Calculations on tetragonal LiInO2 (+1% biaxial strain in the (001) plane) with PBE+D3 yield a volume per atom of 11 Å³ per atom.